Calculated properties

the Nb-V-Mo compound Nb$_2$VMo (F$\bar{4}$3m) was studied in MS-PBEl, where its mean atomic volume equals 16.0 A^3/atom.

chromium diarsenide (CrAs$_2$) (C2/m) was studied in r2SCAN, where its minimum distance from Cr to its nearest neighbors equals 2.446 Å and its maximum first-shell bond length around chromium equals 2.863 Å.

Within vdW-DF-cx, Hf2TaCN (R3m) (remark: doubtful: it includes the strain energy of another functional's geometry) is found to have a ΔE$_f$ of -1.22 eV per atom.

L12 MnNi$_3$ (+1.6% isotropic strain within the (001) plane) was studied in optB88-vdW, where its total magnetic moment per atom equals 1.20 μB per atom. Experiment gives unstrained MnNi3 (Cu3Au type (L1_2), Pm-3m) a saturation moment per atom of 1.02 μB.

Within r2SCAN+SOC, the Ba-Au compound BaAu$_2$ (P6/mmm) (remark: doubtful) is found to have an average DOS within approximately ±0.2 eV of the Fermi level of 0.390 states/eV per atom and an avg. Fermi velocity v$_F$ of 5.585 10⁵ m/s.

Within r2SCAN+rVV10, the Ta-Pd-Ni compound TaPd$_2$Ni (P4/mmm) (-3.6% biaxial strain parallel to (001), zero out-of-plane strain) is found to have an average DOS within approximately ±0.2 eV of the Fermi level of 1.183 states/eV per atom, an avg. Fermi velocity v$_F$ of 2.200 10⁵ m/s, a spin polarization near the Fermi level of 40.08 %, a maximum local spin moment of 0.276 Bohr magnetons, an E$_{strain}$ of 67.17 meV atom⁻¹ and a half-trace of the in-plane stress tensor (compression negative) of -23.20 GPa.

Within r2SCAN, CaGaN (calcium gallium nitride) (P4/mmm) is found to have a ΔE$_f$ of -0.56 eV per atom.

Within r2SCAN, KBaSb (P63/mmc) is found to have a ΔE$_f$ of -0.88 eV per atom.

NiAs-type barium monoxide (P6$_3$/mmc) was studied in DD-RSH-CAM, where its calculated bandgap energy equals 4.81 eV. In experiments on BaO (Fm-3m), the band gap is 3.9 eV.

Within PBEsol, TiMoSi$_2$ (titanium molybdenum silicide) (C2/m) (keeping the TiNbSi$_2$ lattice) is found to have a calculated bandgap energy of 0.00 eV.

ClScSe (Pmmn) was studied in LC-ωPBE, where its calculated bandgap energy equals 7.02 eV.

Al$_3$As$_2$P (I$\bar{4}$m2) (+1% isotropic strain within the (001) plane) was studied in LDA, where its calculated bandgap energy equals 1.31 eV.

Within LDA, AlGeSbSe (P3m1) is found to have a frequency of the lowest Γ-point optical mode (negative values denote imaginary frequencies) of 51.94 cm^-1.

Within HSE06, PRu$_2$SiSr (I4mm) (remark: doubtful: it includes the strain energy of another functional's geometry) is found to have a ΔE$_f$ of -0.94 eV per atom.

TaNbN2 (Fmmm) was studied in MS0, where its mean atomic volume equals 12.6 A^3/atom.

K2AcLaS4 (P2/m) was studied in r2SCAN+D3(BJ) (remark: doubtful), where its electron effective mass m* equals 0.65 m₀.

Within PET-MAD-S 1.6 (machine-learned potential), CdTlF$_6$ (cadmium thallium fluoride) (R$\bar{3}$) (remark: doubtful: it relaxed to a cell whose proportions differ from the given one's by over 8%) is found to have a ΔE$_f$ of -1.84 eV per atom.

GeSi5C2 (R3m) was studied in r2SCAN, where its lattice parameter a equals 3.446 Å, its lattice parameter c equals 35.22 Å, its crystallographic density D$_x$ equals 3.260 g/cm^3 and its mean nearest-neighbour (NN) spacing equals 2.071 Å.

AsMg$_2$PSr (P3m1) was studied in PBEsol (remark: without LO-TO splitting), where its maximum zone-center phonon frequency (no LO-TO splitting) equals 294 cm^-1.

Within optB88-vdW, GeMoSi$_5$Ti$_2$ (C2) is found to have a mean atomic volume of 14.5 A^3/atom.

BrFTl$_2$ (R$\bar{3}$m) was studied in PBEsol, where its K$_0$ equals 29 GPa.

ordered Ge$_{0.25}$Si$_{0.75}$ (P3m1) was studied in LAK, where its mean atomic volume equals 21.2 A^3/atom.

Within r2SCAN+D4, ordered InP$_{0.8}$Sb$_{0.2}$ (Imm2) is found to have a ΔE$_f$ of -0.32 eV per atom.

Within PBEsol, CsI$_2$O$_6$Rb (Pm) is found to have a frequency of the lowest Γ-point optical mode (negative values denote imaginary frequencies) of 44.82 cm^-1, a mean high-frequency relative permittivity of 3.792 and a long-wavelength refractive index n$_∞$ averaged over polarisation directions of 1.947.